Calculated properties

formula, symmetry, method, result
KAu3Te2, P-3m1, r2SCAN+rVV10, computed least direct gap with spin-orbit coupling 1.30 eV
YCo2As2, P4/nmm, r2SCAN, unscreened plasma energy of free electrons 4.04 eV; least unscreened plasma energy over polarisations 2.67 eV; lowest plasmon 18.70 eV; sunlight absorbed by an opaque piece 49 %; daylight through a 10 nm film 30 %; width of hyperbolic range 0.00 eV
BaCr2Nb2O11, C2, r2SCAN+U, formation energy -2.54 eV per atom
KYCu2O4, P4/mmm, r2SCAN, electron mass (in the ab plane) 0.57 m_e; electron mass (along c) 14 m_e
FrNiNbO2F4, C2, r2SCAN+U, net magnetic moment 0.00 μB per atom
InGeO3, P-31m, r2SCAN, mean Bader basin volume (In) 11.4 Å³; mean Bader basin volume (Ge) 12.3 Å³; mean Bader basin volume (O) 15.9 Å³
MgNiCuGa, F-43m, r2SCAN, nearest neighbours (Mg–Cu) 2.57 Å; nearest neighbours (Mg–Ni) 2.57 Å; nearest neighbours (Ni–Ga) 2.57 Å
RuRhPt2, Cm, r2SCAN, colour CIELAB (L*) 91; colour CIELAB (a*) 0.00; colour CIELAB (b*) 2; colour CIELAB (C*) 2
CaScIO6, P-31c, r2SCAN, energy above hull 0.0 meV/atom; cohesive energy 4.79 eV/atom; density 4.27 g/cm³; formation energy with spin-orbit coupling -2.071 eV/atom
C11H16O6, P21, r2SCAN+rVV10, electron mass (along b) 2.1 m_e; electron mass (along a) 2.1 m_e
BaMnTcO6, P312, r2SCAN+U, net magnetic moment 0.00 μB per atom
Ca2Au2Zn15, R-3m, r2SCAN, formation energy -0.26 eV per atom
Ni2AuGa, P4/mmm, r2SCAN, width of hyperbolic range 0.00 eV; mean interband ε2 from 800 to 2500 nm 58
PbNb3S6, P63/mcm, r2SCAN, reflectance (450 nm) 34 %; reflectance (550 nm) 35 %; reflectance (633 nm) 37 %; reflectance (650 nm) 37 %
Cr4GaAl, Cmmm, r2SCAN, states at the Fermi level 0.18 per eV per atom
FeAl2, Cmcm, r2SCAN, field gradient Vzz (Fe) 3.63 ×10²¹ V/m²; field gradient's asymmetry (Fe) 0.59